With DFT-PBEsol, we obtain for a neutral missing vanadium atom (Va_V) (site 1 of 2) in V2CGe in R3m (calculated in a cell of 28 atoms) a density of states within about 0.4 eV of the Fermi level of 0.576 states/eV per atom. Calculations on Zr-site W (W_Zr) in ZrTa2Si2 in P4/mbm (1 out of 6) with DFT-r2SCAN yield a density of states within about 0.4 eV of the Fermi level of 0.391 states/eV per atom. With DFT-r2SCAN, we obtain for a neutral missing Sn atom (v_Sn) in SnGe14C in P3m1 (calculated in a cell of 64 atoms) a density of states within about 0.4 eV of the Fermi level of 0.157 states/eV per atom. With TM, we obtain for Sn2SiGe2 in Cm a density of states within about 0.4 eV of the Fermi level of 0.088 states/eV per atom.